Calculated properties

We ran PBEsol+DMFT on CrCu3 in Pmmn ((001) in-plane biaxial strain of -1%) and found that its largest paramagnetic-state d-shell local moment at long times is 3.937 Bohr magnetons and its largest instantaneous d-shell magnetic moment is 4.081 Bohr magnetons. We ran r2SCAN+D3(BJ) on InGa4AlAs6 in Pmm2 (remark: doubtful: it includes the strain energy of another functional's geometry) and found that its formation enthalpy is -0.4 eV/atom. When La4PTe3 in Cmmm is calculated with r2SCAN meta-GGA, the lattice parameter a is 9.151 Å, the lattice parameter b is 12.80 Å, the cell parameter along the c axis is 4.467 Å, the volumetric mass density is 6.154 g/cm3, the average nearest-neighbour interatomic distance is 3.095 Å and the minimum nearest-neighbour distance for La is 2.977 Å. When MgPb2Hg2Te5 in Imm2 is calculated with DFT (PBEsol) (remark: doubtful), the average electron effective mass is 0.40 mₑ.